DFT results

One impact of a neutral 8 eV He atom on bare W(100) (incident along the normal, on a line that passes 0.77 Å from W at the top and 1.23 Å from W 1.5 Å below the top, slab at 0 K, at the moment of the greatest force on the projectile) was studied in r2SCAN+rVV10 on r2SCAN geometries (remark: not checked against measurements; one trajectory, not a mean), where its potential energy (relative to the slab at rest and the projectile far away) equals 5.97 eV.
One impact of a neutral 5 eV Ar atom on (0001) face of graphite (incident at 45° from the normal, on a line that passes 1.90 Å from C at the top and 0.92 Å from C at the top, slab at 0 K, at the moment of the greatest force on the projectile) was studied in r2SCAN+rVV10 on r2SCAN geometries (remark: not checked against measurements; one trajectory, not a mean), where its potential energy (relative to the slab at rest and the projectile far away) equals 1.60 eV.
Within r2SCAN+rVV10 on r2SCAN geometries, one impact of a neutral 25 eV Ar atom on Si(100)-(2×1) with Cl-saturated dimers (1 Cl on each dimer Si) (incident along the normal, aimed at a point 0.1 Å from the middle of the widest gap between the top atoms, on a line that passes 1.90 Å from Si 1.2 Å below the top and 0.15 Å from Si 2.5 Å below the top, slab at 0 K, at the moment of the greatest force on the projectile) (remark: not checked against measurements; one trajectory, not a mean) is found to have a potential energy (relative to the slab at rest and the projectile far away) of 13.62 eV.
Within PBEsol on r2SCAN geometries, one impact of a neutral 4 eV Xe atom on bare Pt(111) slab (incident at 45° from the normal, on a line that passes 1.37 Å from Pt at the top and 0.74 Å from Pt at the top, slab at 0 K, at the moment of the greatest force on the projectile) (remark: not checked against measurements; one trajectory, not a mean) is found to have a potential energy (relative to the slab at rest and the projectile far away) of 1.22 eV.
One impact of a neutral 5 eV F atom on fluorinated m-HfO<sub>2</sub>(-111) slab with F coverage of 18.3 nm⁻² (incident along the normal, on a line that passes 1.14 Å from F 1.0 Å above the top and 1.30 Å from Hf 0.5 Å below the top, slab at 0 K, at the moment of the greatest force on the projectile) was studied in RPBE on r2SCAN geometries (remark: not checked against measurements; one trajectory, not a mean), where its potential energy (relative to the slab at rest and the projectile far away) equals 1.47 eV.
Within r2SCAN+rVV10 on r2SCAN geometries, one impact of a neutral 50 eV Ar atom on bare Cu(111) slab (incident along the normal, aimed at a point 0.1 Å from the middle of the widest gap between the top atoms, on a line that passes 1.36 Å from Cu at the top and 1.47 Å from Cu at the top, slab at 0 K, at the moment of the greatest force on the projectile) (remark: not checked against measurements; one trajectory, not a mean) is found to have a potential energy (relative to the slab at rest and the projectile far away) of 17.99 eV.
Within RPBE on r2SCAN geometries, one impact of a neutral 25 eV Ar atom on single layer of MoS<sub>2</sub> (incident along the normal, aimed at a point 0.1 Å from the middle of the widest gap between the top atoms, on a line that passes 1.73 Å from S at the top and 1.87 Å from S at the top, slab at 0 K, at the moment of the greatest force on the projectile) (remark: not checked against measurements; one trajectory, not a mean) is found to have a potential energy (relative to the slab at rest and the projectile far away) of 11.46 eV.